Formula, Case, Functional, m_spin(Tm) [Bohr magnetons]
NaCl-type thulium monotelluride, 4f in valence, revPBE, 1.14